Simulation summary

Calculations on a film of orthorhombic SrZnO2(001) on cubic KMnF3(111) with r2SCAN+rVV10 with HSE06 band edges yield a valence offset (film less substrate) of -0.0266 eV and a conduction offset (film less substrate) of -1.25 eV. With r²SCAN, we obtain for BiGaGe7O18 (space group P-421m) a density of 6.71 g/cm³, an energy above competing phases of 49 meV/atom and a cohesive energy of 4.78 eV/atom. Calculations on the Ga0.6875In0.3125P/Mg0.9375Cd0.0625S interface (substrate: Ge(110)) with HSE06 + spin-orbit coupling (remark: this method failed a lab check: barrier for electrons) yield an electron barrier from the first layer into the second of 0.283 eV. With r2SCAN+rVV10, we obtain for cubic BaF2(110)/orthorhombic CaBr2(110) a work of separation of 0.641 J/m², a shortest distance across of 2.13 Å and an interface dipole of -2.34 eV. Calculations on face-centered cubic Ag(100)/cubic ZrC(100), coincidence cell 2 with r2SCAN+rVV10 yield a work of separation of 1.59 J/m², a shortest distance across of 2.31 Å and a contact potential of 0.182 eV. Calculations on orthorhombic YGe3(001)/hexagonal K3Sb(0001) with r2SCAN+rVV10 yield a shortest distance across of 2.81 Å and an interface dipole of 2.31 eV. Calculations on Fm-3m ScS(100) on P4/mmm TiAlN2(001) [rock salt (100)] with r2SCAN+rVV10 yield a work of separation of 1.17 J/m², a shortest distance across of 2.45 Å and a contact potential of 1.06 eV. Calculations on the GaSb0.5As0.5/AlAs interface (substrate: In0.045Ga0.955As(001)) with HSE06 + spin-orbit coupling yield an electron barrier from the first layer into the second of -0.116 eV, a hole barrier from the first layer into the second of 1.24 eV, a computed first layer's gap of 0.863 eV and a computed second layer's gap of 1.98 eV. Calculations on a film of cubic MgS(100) on α-ZnAl2S4(100) with r2SCAN+rVV10 with HSE06 band edges yield a valence offset (film less substrate) of 0.927 eV and a conduction offset (film less substrate) of 1.35 eV. Calculations on cubic CdTe(111)B/orthorhombic Ca2Ge(001), coincidence cell 2 with r2SCAN+rVV10 yield a work of separation of 1.25 J/m², a shortest distance across of 2.83 Å and an interface dipole of 1.80 eV. With r2SCAN+rVV10, we obtain for orthorhombic Ag3Sn(100)/cubic Li2S(111) (remark: this method failed a lab check: work of separation) a work of separation of 0.438 J/m². With r2SCAN+rVV10, we obtain for tetragonal BaTiO3(100)/tetragonal Rb2HgO2(001), coincidence cell 2 a work of separation of 0.705 J/m², a shortest distance across of 1.82 Å and an interface dipole of 1.81 eV. Calculations on monoclinic MoO2(010)/hexagonal WB2(0001) with r2SCAN+rVV10 yield a work of separation of 3.39 J/m², a shortest distance across of 1.97 Å and a contact potential of 1.30 eV. With HSE06 with r2SCAN's spin-orbit shift, we obtain for a ZrSeS/W0.75Mo0.25S2 heterobilayer a computed lower sheet's gap of 2.05 eV and a computed upper sheet's gap of 1.38 eV. Calculations on NbOZr3 (100) (space group Pm-3m) with r²SCAN yield a surface energy of 1.73 J/m2. Calculations on WC-type MoP(10-11)/TiO2(100) (P42/mnm) with r2SCAN+rVV10 yield a shortest distance across of 2.04 Å and an interface dipole of -0.964 eV.